Simulation summary

Ga4AlN5 (space group I-4) was studied in DFT (PBEsol), where its frequency of the lowest Γ-point optical mode (negative values denote imaginary frequencies) equals 191.5 cm^-1, its average ε∞ equals 5.637, its static refractive index n(0) averaged over directions equals 2.374 and its signed birefringence (nε − nω) equals -0.002. When Al0.2Ga0.8N (alloy, P63mc) is measured, the electronic permittivity is 4.77 (film, in the basal plane, strained on GaN, infrared reflectance fit).
LiTeO3F (space group C2/m) was studied in DFT (PBEsol) (remark: doubtful), where its hole eff. mass (directional harmonic avg.) equals 4.737 m_0.